Calculated properties

formula & space group & system & method & remark & result \\
\hline
indium zinc oxide (amorphous, 1 In per 5 Zn) & - & Zn atom (neighbours O at 1.95, 1.96, 2.05, 2.12 and 2.45 Å; nearest metal Zn at 2.87 Å; 5.66 Å from the defect) at an O vacancy holding one H (charge 0; as H on metal; the missing O was bonded to 3 In; nearest metals In at 2.1 Å, In at 2.2 Å, In at 2.8 Å, In at 3.5 Å and Zn at 3.6 Å) & r2SCAN & not checked against measurements; a learned potential made the glass; it may ionize in a larger cell; the isotropic part lacks core polarization; this form is never the stable one in HSE06 & ⁶⁷Zn isotropic hyperfine parameter A$_{iso}$ 8.5 MHz; principal ⁶⁷Zn hyperfine coupling constant of smallest magnitude 7.7 MHz; intermediate-magnitude principal value of the ⁶⁷Zn hyperfine tensor 7.9 MHz; largest-magnitude principal value of the ⁶⁷Zn hyperfine tensor 9.7 MHz \\
amorphous In-Ga oxide (In:Ga = 1:1) & - & In atom (bonded to 6 O; 3.92 Å from the defect) at interstitial H (charge -1; as H on metal; nearest metals Ga at 1.5 Å, Ga at 1.7 Å, Ga at 2.9 Å, In at 3.0 Å and In at 3.3 Å) & LAK on r2SCAN geometries & such values missed their lab check, which had only other elements; a learned potential made the glass; usually not the lowest form at this charge & QCC C_Q for In-115 154 MHz \\
the reaction (CH3)2NNH2* → N(CH3)2* + NH2* on Mo(110) precovered with 1.7 PhEt per nm² & - & 1.75 nm² cell, PhEt: ethylbenzene & harmonic transition-state theory on rev-vdW-DF2 & this method missed its lab check on clean surfaces' barriers; the search may have missed a lower arrangement of the layer; may be too fast, as any rise to the separated fragments isn't counted & base-10 logarithm of the forward reaction rate constant in s⁻¹ at 200 °C 9.8; base-10 logarithm of the forward reaction rate constant in s⁻¹ at 300 °C 10.5; base-10 logarithm of the forward reaction rate constant in s⁻¹ at 400 °C 11.0 \\
monoclinic O$_{2}$Zr & - & (O$_{\mathrm{i}}$–Hf$_{\mathrm{Zr}}$) defect complex, charge +1, spin 1/2, about C1 symmetry, nucleus: Zr with 8 O at 2.10 to 2.30 Å, 2.19 Å from the atom with the most spin & HSE06 & this charge is never the stable one; the isotropic part lacks core polarization & ⁹¹Zr anisotropic hyperfine coupling constant b (A∥ = a + 2b) -0.29 MHz \\
SiF$_{4}$* on Si-terminated Mo$_{3}$Si(110) precovered with 14.8 Si*/nm² & - & A = 1.35 nm² & rev-vdW-DF2 & this method missed its lab check on clean surfaces; the layer has a lower arrangement that the search missed & energy of adsorption (negative = exothermic) -0.25 eV; adsorption energy difference from the bare surface (positive if weaker) -0.04 eV \\
the gas-phase reaction CH3CH2N(CH3)CH3 → HN(CH3)2 + C2H4 & - & - & r2SCAN-D4//PBE0-D3(BJ) & not checked against measurements & molar reaction enthalpy at 298 K 92.9 kJ mol⁻¹ \\
reaction TaH(NH3)Cp2* → TaHCp2* + NH3* on N-terminated ε-TaN(10-11) & - & - & harmonic transition-state theory on optB88-vdW//rev-vdW-DF2 & the same calculation in rev-vdW-DF2 missed its lab check on barriers; an adsorbate's ring lies on the surface, and has nearly left its metal; the barrier may be far too high, as the path may not begin at the reactant's lowest pose & base-10 logarithm of the forward reaction rate constant in s⁻¹ at 200 °C 6.6; base-10 logarithm of the forward reaction rate constant in s⁻¹ at 300 °C 7.8; base-10 logarithm of the forward reaction rate constant in s⁻¹ at 400 °C 8.7; log10 of the reverse rate constant in s⁻¹ at 300 °C, per site at unit coverages -6.8 \\
fluorinated rutile SnO2(110), with 9.3 F per nm² & - & reaction Sn* + 4 F* + 2 PMe3(g) → Sn vacancy + SnF4(PMe3)2(g) at a top Sn atom (originally bonded to 5 O and 1 F), 1.29 nm² cell & RPBE//r2SCAN+rVV10 & not checked against measurements; sensitive to the slab's thickness & overall reaction energy per removed atom 1.01 eV \\
MoS$_{2}$ & - & S primary knock-on atom (PKA), 2H, 3-fold Mo-coordinated PKA, 150 atoms, T = 0 K, r2SCAN+rVV10 lattice constants, PKA direction [-1 0.24 0.76 0.03] at 38° to a bond, impact parameter 0.9 Å on the S atom 3.0 Å ahead, one run, E$_{PKA}$ = 18.8 eV & HSE06 on r2SCAN geometries & not checked against measurements & highest potential energy of any trajectory frame, referenced to the ideal crystal 15.50 eV \\
decomposition of surface-bound SiH$_{4}$ to surface-bound SiH$_{3}$ and H on Si-terminated PtSi(011) (b < a < c) bearing an Pt precoverage of 17.7 per nm² & - & A = 1.58 nm² & rev-vdW-DF2 & the saddle has no imaginary mode on a rigid slab & d(Si–H) at the transition state for the bond being cleaved 1.66 Å; net adsorbate charge at the transition state from Bader analysis 0.18 e; ZPE correction to the forward barrier -0.01 eV \\
amorphous In-Ga-Zn-O (In:Ga:Zn = 2:3:1) & - & Ga atom (neighbours O at 1.75, 1.78 and 1.83 Å; nearest metal Ga at 3.16 Å; 2.06 Å from the defect) at an O vacancy (charge +2; the missing O was bonded to 2 In and 1 Ga; nearest metals In at 1.7 Å, Ga at 2.1 Å, In at 2.5 Å, Ga at 2.8 Å and Zn at 3.0 Å) & r2SCAN & not checked against measurements; a learned potential made the glass; includes a lasting rearrangement of the glass; without the cell's charged background, about 0.2 eV higher per unit of positive charge; with the core hole its sign may differ & initial-state gallium 1s core-electron binding energy minus its mean value in the film without defects 1.08 eV; Ga 1s binding energy shift in the initial-state approximation, relative to the same atom without the defect 1.21 eV \\
α-cristobalite SiO$_{2}$(101) with a single-silanol density of 4.9 nm⁻² & - & reaction O-Zr(C5H5)(NMe2)2* + H2 → O-ZrH(C5H5)(NMe2)* + HNMe2 (co-reactant's ligand exchange; following O-H* + ZrCp(NMe2)3 → O-Zr(C5H5)(NMe2)2* + HNMe2; the grafted Zr is bonded to one O of the surface), simulation cell of area 1.63 nm² & HSE06-D3(BJ)//r2SCAN+rVV10 & - & calculated energy gap of the unreacted thin slab including surface states 4.97 eV; vacuum-aligned highest occupied eigenvalue of the initial slab -5.95 eV; E$_{LUMO}$ of the slab vs. vacuum (before the step) -0.98 eV; calculated energy gap of the thin slab including surface states at the reaction's saddle point 4.37 eV \\
complex of a Zn vacancy and 2 added H near the a-HfO$_{2}$/a-InGaZn$_{4}$O$_{7}$ interface & - & 2.2 Å from interface 1 on the amorphous InGaZn$_{4}$O$_{7}$ side & HSE06 & one site in one model; the defect moves or rebonds away from this site; includes a wider rearrangement of the stack; the passivant doesn't stay bonded at the defect; binding against interstitial H probably comes from the glass's unlike sites, not an attraction; not checked against measurements & dissociation energy into 2 separate interstitial H atoms 5.8 Å into amorphous InGaZn$_{4}$O$_{7}$ (positive if bound), Fermi level at midgap in amorphous InGaZn$_{4}$O$_{7}$ 1.63 eV \\
single Rh_Al defect 1.1 Å beneath the Al-terminated Al$_{3}$Ta(110) surface & - & - & rev-vdW-DF2 & this method missed its lab check on pure metals & substitutional formation energy E$_{form}$ (Rh supplied by solid rhodium, Al removed to solid aluminum) -0.16 eV; E$_{segr}$ from a like site at 4.0 Å depth to this site (negative if exothermic) -0.87 eV \\
beta-N$_{4}$Si$_{3}$ & - & (O$_{\mathrm{i}}$–Hf$_{\mathrm{Si}}$) defect complex, total magnetic moment 0 μB for q = 0 and 1 μB for q = -1 & HSE06 & one charge is never the lowest (negative U) & acceptor level (0/−1) above E$_{v}$ 2.63 eV; acceptor level (0/−1) below E$_{c}$ 3.14 eV \\
gaseous VS2 & - & name: vanadium disulfide & binary-encounter-Bethe (BEB) theory on Hartree-Fock orbitals with an ωB97M-V threshold & not checked against measurements; its ionization threshold is unsure & electron-impact total ionization cross section (TICS) at 10 eV 0.317 Å²; electron-impact total ionization cross section (TICS) at 12 eV 1.22 Å²; electron-impact total ionization cross section (TICS) at 15 eV 3.35 Å²; electron-impact total ionization cross section (TICS) at 20 eV 6.10 Å² \\
aqueous-phase Si–O cleavage of the borosilicate glass model Si(OH)$_{3}$–OB(OH)$_{2}$ by the H$_{3}$PO$_{4}$/H$_{3}$O⁺ combination & - & reactants plus 3 explicit H2O, preformed etchant complex conc. 1 M, associative mechanism & ωB97M-V/SMD//B3LYP-D4 & this method missed its lab check & ΔG‡ at 25 °C (maximum rise in G from the reactants or any prior minimum) 65.9 kJ mol⁻¹; log10 of the Eyring rate constant per bond (s⁻¹) at 25 °C and 1 M preassociated etchant 1.3 \\
C & Fd$\bar{3}$m & O$_{\mathrm{C}}$, charge -2, Cs but nearly C2v symmetry, atom: the defect's O, with 2 C as neighbours & r2SCAN & - & Einstein frequency along the stiffest axis (all other atoms fixed) 959 cm⁻¹; second-highest vibrational wavenumber from the single-atom partial Hessian (all other atoms frozen) 709 cm⁻¹; Einstein wavenumber along the softest principal axis (all other atoms fixed) 427 cm⁻¹ \\
zinc-blende ZnS & F-43m & Zr on Zn's site & HSE06 & - & ZPL energy for hole capture by the +1 charge state 1.70 eV; relaxation energy for hole capture in charge state +1 0.39 eV; average phonon energy ⟨ħω⟩ for hole trapping at a defect of charge +1 37 meV; lower limit of the Huang-Rhys parameter for hole capture at q = +1 10.5; classical hole capture barrier (q = +1) 1.11 eV; PL peak position for radiative hole capture by the +1 charge state 1.32 eV \\
YAG (Al$_{5}$O$_{12}$Y$_{3}$) & - & Co$_{\mathrm{i}}$ & DD-RSH-CAM & this charge state isn't settled & d$_{NN}$(Co–O) at q = -1 1.93 Å \\
the reaction HI* → H* + I* on Ru(0001) precovered with 1.9 (MeCp) per nm² & - & 1.59 nm² cell & harmonic transition-state theory on RPBE//rev-vdW-DF2 & - & base-10 logarithm of the forward reaction rate constant in s⁻¹ at 200 °C 10.4; base-10 logarithm of the forward reaction rate constant in s⁻¹ at 300 °C 10.8; base-10 logarithm of the forward reaction rate constant in s⁻¹ at 400 °C 11.1; log10 of the reverse rate constant in s⁻¹ at 300 °C, per site at unit coverages -7.9 \\
the gas-phase ion-pair formation e⁻ + HfCl4(PH3) → HfCl4⁻ + PH3⁺ + e⁻ & - & - & CCSD(T)//ωB97X-D3(BJ) & not checked against measurements & E$_{th}$ (thermochemical, 0 K) 9.07 eV \\
reactant complex of the gas-phase abstraction Hf(N(CH3)2)3Cp + H → Hf(CH3NCH2)(N(CH3)2)2Cp + H2 & - & doublet spin state & r2SCAN-D4//ωB97X-D3(BJ) & not checked against measurements & ΔH_298 with respect to the isolated reactants -55.6 kJ mol⁻¹ \\
RhSi & Pnma & interstitial Br, most stable site, Br takes a site of Si and pushes that atom out, Br next to 6 Rh and 4 Si, host Si displaced off the lattice sites & r2SCAN & rough, from a coarse k-mesh & V$_{rel}$ 24.7 Å3 \\
hydroxylated monoclinic HfO2(001), with 7.6 bridging OH per nm² & - & reaction O-H* + O-SiH3* → (O)2SiH2* + H2 (later ligand exchange; following O-H* + SiH3(NiPr2) → O-SiH3* + HNiPr2; the grafted Si is bonded to one O of the surface), 1.06 nm² cell & HSE06-D3(BJ)//r2SCAN+rVV10 & not checked against measurements & E$_{rxn}$ to the separated products, at the best site found -0.68 eV \\
C_O defect near the interface between amorphous Al$_{2}$O$_{3}$ and the amorphous InGa$_{3}$Zn$_{2}$O$_{8}$ beneath it & - & 1.8 Å from interface 1 on the amorphous InGa$_{3}$Zn$_{2}$O$_{8}$ side & r2SCAN & one site in one model; one charge is only metastable; the glass itself may hold the carrier; includes a wider rearrangement of the stack; an unsure charge correction; its depth differs with its charge; the same calculation in HSE06 missed its lab check & ε(+6/+2) − E$_{VBM}$, a-InGa$_{3}$Zn$_{2}$O$_{8}$ 2.50 eV \\
fully passivated Ge(100)-2×1 with one SH on each dimer atom along one side of the row and one H on each along the other & - & band of the bend of SH bonded to Ge (the lower in wavenumber of 2 such; one mode per cell) at the reacting site before the step S-H* + HfCl4 → S-HfCl3* + HCl, simulation cell of 1.3 nm² & r2SCAN+rVV10 & - & harmonic normal-mode frequency 698 cm⁻¹; ω$_{harm}$ (D in place of H) 508 cm⁻¹ \\
Al$_{2}$AsSb & P$\bar{4}$m2 & Co$_{\mathrm{i}}$, ordered alloy & DD-RSH-CAM & a lower state may be missing; spin-orbit coupling matters here, and is left out; less sure for a partly filled d or f shell; a charge may not be stable; this method missed its lab check & double donor level (+2/+1) above E$_{v}$ 0.28 eV; double donor level (+2/+1) below E$_{c}$ 1.15 eV \\
a shorted capacitor of wurtzite AlN (0001) between Ru(0001) electrodes & - & 8 cation planes thick, hcp Ru strained to fit the film, abrupt single-domain model, with 2/3 N added for each outermost cation at its top interface, polarized away from the top interface & PBEsol on r2SCAN+rVV10 geometries & the same calculation in HSE06 missed its lab check & electron Schottky barrier height with polarization pointing away from the interface 1.38 eV; E$_{C}$ − E$_{F}$ at the interface that the polarisation points towards 2.65 eV; hole barrier height for polarization directed away from the interface 2.87 eV; hole barrier height for polarization directed toward the interface 1.60 eV \\
indium gallium oxide (amorphous, 1 In per 5 Ga) & - & Ga atom (with a share of the trapped electrons; neighbours O at 1.84, 1.88 and 1.91 Å; nearest metal In at 2.62 Å; 2.62 Å from the defect) at an O vacancy holding one H (charge -1; as H on metal; the missing O was bonded to 3 Ga; nearest metals Ga at 1.8 Å, Ga at 1.8 Å, Ga at 2.6 Å, Ga at 3.4 Å and Ga at 3.5 Å) & r2SCAN & not checked against measurements; a learned potential made the glass; metals trap two of the electrons, and in HSE06 such forms are almost never as stable as charge +1; includes a lasting rearrangement of the glass; without the cell's charged background, about 0.2 eV higher per unit of positive charge; with the core hole its sign may differ & initial-state gallium 1s core-electron binding energy minus its mean value in the film without defects 0.16 eV; Ga 1s binding energy shift in the initial-state approximation, relative to the same atom without the defect 0.06 eV \\
gas-phase ligand exchange Rh(C2H4)2(acac) + AlCl3 → Rh(C2H4)2Cl + Al(acac)Cl2 & - & acac: acetylacetonate & transition-state theory with Eckart tunneling on r2SCAN-D4//ωB97X-D3(BJ) & not checked against measurements; overstated, as the saddle lies below the reactants; another path may be far faster & log10 of the high-pressure-limit rate constant (cm³ molecule⁻¹ s⁻¹) at 100 °C -11.9; log10 of the high-pressure-limit rate constant (cm³ molecule⁻¹ s⁻¹) at 200 °C -12.6; log10 of the high-pressure-limit rate constant (cm³ molecule⁻¹ s⁻¹) at 300 °C -13.1; log10 of the high-pressure-limit rate constant (cm³ molecule⁻¹ s⁻¹) at 400 °C -13.4 \\
Pca2_1 Hf$_{0.5}$Zr$_{0.5}$O$_{2}$ (100) slab in vacuum (6 cation layers) & - & polar along c, Hf and Zr alternating plane by plane, 1×2 supercell, clean, 1 Mg replacing Hf and 1 missing O per 51 Å² cell, dopants placed in the subsurface cation layer of the face that had the lower vacuum level prior to doping & r2SCAN+rVV10 & not checked against measurements & dopant-induced mean bond-vector change of cation layer 1 (layers counted from the face with the higher vacuum level prior to doping) 0.02 Å; dopant-induced mean bond-vector change of cation layer 2 (layers counted from the face with the higher vacuum level prior to doping) 0.04 Å; dopant-induced mean bond-vector change of cation layer 3 (layers counted from the face with the higher vacuum level prior to doping) 0.06 Å; dopant-induced mean bond-vector change of cation layer 4 (layers counted from the face with the higher vacuum level prior to doping) 0.18 Å; dopant-induced mean bond-vector change of cation layer 5 (layers counted from the face with the higher vacuum level prior to doping) 0.61 Å; dopant-induced mean bond-vector change of cation layer 6 (layers counted from the face with the higher vacuum level prior to doping) 0.62 Å \\